short-circuited W(110)/Pca2_1-Hf0.5Zr0.5O2(001)/W(110) heterostructure, 8 cation planes thick, ordered alloy, bcc W strained to fit the film, abrupt single-domain model, polarization counted from cubic fluorite, with 1/2 O added for each outermost cation at its top interface, polarized away from the top interface, at the interface that the polarization points away from / r2SCAN+rVV10 (remark: not checked against measurements) / areal density of contacts from the film's O to the electrode's W: 25.2 per nm² / shortest length of contacts from the film's O to the electrode's W: 1.97 Å / mean length of contacts from the film's O to the electrode's W: 2.14 Å / areal density of contacts from the film's Hf to the electrode's W: 11.4 per nm² / shortest length of contacts from the film's Hf to the electrode's W: 3.11 Å / mean length of contacts from the film's Hf to the electrode's W: 3.54 Å